Simulation summary

Within DFT (r2SCAN), ordered Ga0.25In0.75As0.5P0.25Sb0.25 (Pm) is found to have a density of 5.319 g/cm³, a mean distance to the nearest neighbour of 2.574 Å, a lattice constant a of 7.431 Å, a lattice constant b of 4.287 Å, a lattice constant c of 7.456 Å and a β of the conventional cell of 109.6 °.